Calculated properties

HSE06 hybrid DFT gives a vacancy of N next to interstitial H in h-BN (P63/mmc) (at the measured lattice, charge -1, spin 1/2, about Cs symmetry, nucleus: B with 2 N at 1.48 to 1.58 Å and 1 B at 1.86 Å, with the most spin, mean of 2 alike) (remark: in a test radical the isotropic part was over 25% off the all-electron value) an isotropic component of the boron-11 hyperfine interaction of 15.1 MHz and a b(¹¹B) (A∥ = a + 2b) of 20.1 MHz.